Calculated properties

ωB97X-D3(BJ) gives gaseous Mo(C2Me2)(CO)5 (name: (2-butyne)pentacarbonylmolybdenum) a zero-point energy of 3.497 eV.

DD-RSH-CAM predicts that Pb_In in InN (remark: a further charge may be stable; this method missed its lab check) has a highest stable charge of 1 e and a lowest stable charge of 0.00 e.

r²SCAN+rVV10 predicts that one triplet O2 molecule in TiO2 glass (lowest-energy interstitial site of one cell, centre 1.81 Å from the nearest pristine host atom, shortest nonbonded contact O···O 2.44 Å, static configuration) (remark: a learned potential made the glass; bonds of the glass change; the search can miss sites where the gas takes an electron or reacts) has a Bader charge of the molecule of -0.04 e, a share of the free molecule's spin that stays on it of 0.97, a bond length in the molecule of 1.221 Å, a largest displacement of an atom of the glass of 0.95 Å and a strain energy of the glass of 0.43 eV.

DD-PBE0 on HSE06 geometries predicts that a nearest-neighbor B_Si–N_O pair in sinoite (N2OSi2) (charge +1, spin 1/2, about C1 symmetry, nucleus: Si with 1 O at 1.60 Å and 3 N at 1.70 to 1.81 Å, 2.68 Å from the atom with the most spin) (remark: the isotropic part lacks core polarization) has an isotropic ²⁹Si hyperfine coupling a of -46.9 MHz and an axial ²⁹Si hyperfine coupling b (A∥ = a + 2b) of -4.35 MHz.

rev-vdW-DF2 on r²SCAN+rVV10 geometries predicts that one Y atom on free-standing monolayer 1H-MoSe2 with two neighbouring empty Se columns (remark: not checked against measurements; the highest hop lies on one face, not in the crossing; leaving the opening costs more) has a barrier to pass through the sheet from its deepest site of 0.78 eV.

HSE06 hybrid DFT predicts that a nearest-neighbor N_O–Sc_Zr pair in monoclinic O2Zr (P21/c) (charge +1, spin 1/2, on the O site with 3 Zr at a mean 2.09 Å, about C1 symmetry, nucleus: O with 1 N at 1.38 Å, 1 Sc at 2.27 Å and 2 Zr at 2.28 Å, 1.38 Å from the atom with the most spin) has a net p spin on the atom (in its PAW sphere) of 0.086 electrons.

r²SCAN+rVV10 predicts that the reaction Na-O + NH3 → Na-NH2 + H-O of one molecule with one Na-O bond in Na2Si2O5 glass (one 2.2 Å site chosen for low transition-state and product energies, attacked Na having 3 O nearest neighbours, leaving O having 1 Si and 2 Na, at angles of 87° and 145° to the bond) (remark: barely checked against measurements; a learned potential made the glass; other bonds change too; probably about 0.2 eV too low, to judge by coupled cluster on molecules; the search is unsure in glasses with a metal) has an activation barrier (from the molecule's lowest state beside the bond) of 0.98 eV.

optB88-vdW//rev-vdW-DF2 gives the reaction Ru(hfac)2(CO)2* → Ru(CF3C(O)CC(CF3)O)(hfac)(CO)2* + H* on Ru(0001) precovered with 23.9 B per nm² (1.59 nm² cell, hfac: hexafluoroacetylacetonate) (remark: the same calculation in rev-vdW-DF2 missed its lab check on clean surfaces' barriers; the barrier may be too high, as the path starts above the reactants' lowest state; the search may have missed a lower arrangement of the layer; the clean surface was searched harder than the layer) an energy of the transition state less that on the clean surface, both relative to the gas of 2.23 eV.

DFT (PBEsol) predicts that polar orthorhombic (Pca21) HfO2 with La on 6.25% of the cation sites and compensating vacancies on 1.56% of the O sites (clamped to the polar phase's (111) plane at -1% biaxial strain, in its own lowest orientation, one quasi-random Hf30La2O63 cell) (remark: not checked against measurements) has a shortest edge of the pseudocubic cell of 5.027 Å, a middle edge of the pseudocubic cell of 5.080 Å and a longest edge of the pseudocubic cell of 5.233 Å.

DFT (PBEsol) predicts that the band of the Ge-H stretch of GeH bonded to three Ge (one mode per cell) at the reacting site after the step S-H* + MoO2Cl2 → S-MoO2Cl* + HCl on (2×1)-reconstructed Ge(100) surface with each dimer capped by one SH and one H and all SH on the same side of the row (simulation cell of 1.3 nm²) (remark: not checked against measurements; the product may have lower forms) has an infrared intensity (per cell, field normal to the surface) of 6.5 km/mol.

HSE06 on r²SCAN geometries predicts that an added Ta atom in a-Si2N2O (total charge +3, EF halfway between the band edges, sample mean over cells with the metal at each cell's lowest-energy site) (remark: not checked against measurements; a learned potential made the glass; the guest binds to a flaw of the glass in some cells) has a solution energy (against a free Ta atom) of -3.19 eV.

optB88-vdW//rev-vdW-DF2 gives the reaction Si3H8* → SiH3SiH2SiH2* + H* on Si-terminated NbSi2(10-12) precovered with 13.7 Si per nm² (1.53 nm² cell) (remark: the same calculation in rev-vdW-DF2 missed its lab check on clean surfaces' barriers; the layer has a lower arrangement that the search missed) an activation barrier from the adsorbed reactant of 0.76 eV, a reverse activation barrier from the separately adsorbed products of 1.73 eV and an energy of the transition state relative to the gas-phase reactant of 0.05 eV.

HSE06 on r²SCAN geometries predicts that a Ga atom (bonded to 4 O; 3.82 Å from the defect) at an O vacancy holding one H (charge -1; as H on metal; the missing O was bonded to 2 Ga and 1 Zn; nearest metals Ga at 1.5 Å, Ga at 1.5 Å, Zn at 2.1 Å, Zn at 3.5 Å and Zn at 3.6 Å) in a-In–Ga–Zn–O with cation ratio In:Ga:Zn = 1:4:1 (remark: such values missed their lab check; a learned potential made the glass; metals trap two of the electrons, and in HSE06 such forms are almost never as stable as charge +1) has a quadrupole coupling C_Q of ⁷¹Ga of 22.5 MHz.

rev-vdW-DF2//r²SCAN+rVV10 gives the reaction HCl(g) → HCl(surface, split or whole) on initially uncovered monoclinic-phase HfO2 (-111) facet following adsorption of 6.9 HCl per square nanometre (cell area 1.31 nm²) (remark: not checked against measurements; a rebuilt layer, which a real surface needn't reach) a mean reaction energy (from 5.3 per nm² up to this coverage) of -0.56 eV.

ωB97M-V/SMD//B3LYP-D4 predicts that Si–Si bond rupture in aqueous medium with OH⁻ as the etching species (silicon represented by the cluster Si(SiH3)(OH)2–SiH3) (no further explicit waters, etchant at 1 mol/L, associative path) (remark: this method missed its lab check; the change with temperature is unreliable; with so few waters the barrier may be far off) has a Gibbs energy barrier at 80 °C (largest rise from the reactants or any minimum reached first) of 53.6 kJ/mol and a log10 of the Eyring rate per bond in s⁻¹ (80 °C, 1 mol/L of etchant) of 4.9.

transition-state theory on rev-vdW-DF2//r²SCAN+rVV10 gives the reaction Ge2H6(g) → GeH3* + GeH3* (dissociative adsorption) at the two atoms of one dimer (bare Si and bare Si) on H-terminated Si0.25Ge0.75(001)-(2×1) apart from the reaction site, pseudomorphically strained to Si (−3.0%) (surface supercell of 2.36 nm²) (remark: r2SCAN+rVV10 missed its lab check on barriers; a lower path may exist; one random arrangement of the alloy) a log10 of the rate of crossing the barrier in s⁻¹ (from the gas at 1 Torr, per free site, 300 °C) of -0.5, a log10 of the rate of crossing the barrier in s⁻¹ (from the gas at 1 Torr, per free site, 400 °C) of -0.2, a log10 of the rate of crossing the barrier in s⁻¹ (from the gas at 1 Torr, per free site, 500 °C) of 0.0, a log10 of the rate constant of crossing the barrier in s⁻¹ (from the adsorbed state, 300 °C) of 6.7, a log10 of the rate constant of crossing the barrier in s⁻¹ (from the adsorbed state, 400 °C) of 7.5 and a log10 of the rate constant of crossing the barrier in s⁻¹ (from the adsorbed state, 500 °C) of 8.1.

ωB97M-V//r²SCAN+rVV10 gives the reaction Mn(OiPr)* + Cl* + iPrOH(g) → Mn(OiPr)2* + HCl(g) at a top Mn atom (originally bonded to 5 Cl) on MnCl2 (10-14) (cell area 1.58 nm²) (remark: not checked against measurements) a reaction energy of the ligand's uptake of 0.50 eV.

RPBE//rev-vdW-DF2 gives SiHN(CH3)2* dissociation into N(CH3)2* + SiH* on ScSi(010) with a mixed Sc/Si termination (c < a < b) (remark: not checked against measurements) a reaction energy (each species adsorbed separately) of -0.59 eV.

r2SCAN meta-GGA predicts that O_i in AlSb (electrically neutral) (remark: rough, as an atom is too loosely held to be harmonic) has an on-site force constant of O (softest direction) of 0.5 eV/Å², an on-site force constant of O (intermediate direction) of 2.3 eV/Å² and an on-site force constant of O (stiffest direction) of 46.0 eV/Å².

r2SCAN meta-GGA predicts that an O atom (bonded to 1 In, 1 Ga and 1 Zn; to 2 In, 1 Ga and 1 Zn without the defect; 3.71 Å from the defect) at interstitial H (charge -1; as a hydroxyl; nearest metals Ga at 2.4 Å, In at 2.7 Å, Ga at 2.8 Å, Ga at 3.0 Å and Ga at 3.0 Å) in a-In–Ga–Zn–O with cation ratio In:Ga:Zn = 3:2:1 (remark: not checked against measurements; a learned potential made the glass; metals trap two of the electrons, and in HSE06 such forms are almost never as stable as charge +1; without the cell's charged background, about 0.2 eV higher per unit of positive charge; with the core hole its sign may differ) has an initial-state O 1s binding-energy shift (relative to its element's mean in the defect-free film) of -0.10 eV and an initial-state O 1s binding-energy shift (relative to the same atom without the defect) of -0.22 eV.

HSE06 hybrid DFT predicts that vacant As site near the boundary between Al2O3 and In0.5Ga0.5As(110) (depth 7.1 Å into In0.5Ga0.5As from interface 1 (top In0.5Ga0.5As(110)/Al2O3 interface), bonded to 2 Ga and 2 In) (remark: one site in one model) has a net spin moment (charge state +1) of 0.00 μB and a shortest distance across the vacancy, In-In (charge state +1) of 3.11 Å.

transition-state theory on r²SCAN+rVV10 gives the reaction BH2* → BH* + H* (decomposition of an adsorbed fragment; the group's H moves to a surface Si atom that is three or more bonds from its site, and its B atom bonds to a surface Si atom that is two bonds from its site) at the two atoms of one dimer (Si-BH2 and Si-H) on otherwise clean 2×1 surface of fully strained Si0.5Ge0.5(001) on Si, in-plane strain −2.0% (surface supercell of 2.36 nm²) (remark: this method missed its lab check on barriers; a state with two lone dangling bonds may have a lower, spin-polarized form; one random arrangement of the alloy; the surface rearranged as it relaxed) a log10 of the rate constant of crossing the barrier in s⁻¹ (400 °C) of -1.9 and a log10 of the rate constant of crossing the barrier in s⁻¹ (600 °C) of 1.7.

harmonic transition-state theory on optB88-vdW//rev-vdW-DF2 predicts that the reaction ZrI2* → ZrI* + I* on Al-terminated D023-ZrAl3(110) (remark: the same calculation in rev-vdW-DF2 missed its lab check on barriers) has a log10 of the forward rate constant in s⁻¹ (200 °C) of 5.9, a log10 of the forward rate constant in s⁻¹ (300 °C) of 7.0, a log10 of the forward rate constant in s⁻¹ (400 °C) of 7.7 and a log10 of the backward rate constant in s⁻¹ (300 °C, per site at unit coverages) of 8.0.

HSE06 on r²SCAN geometries gives an O atom (bonded to 3 Ga; 3.20 Å from the defect) at interstitial H (charge -1; as H on metal; nearest metals Ga at 1.6 Å, Ga at 2.3 Å, Ga at 2.4 Å, Ga at 2.9 Å and In at 3.2 Å) in amorphous oxide of In and Ga in the atomic ratio 1:5 (remark: such values missed their lab check; a learned potential made the glass; usually not the lowest form at this charge) a quadrupole coupling C_Q of ¹⁷O of 4.10 MHz.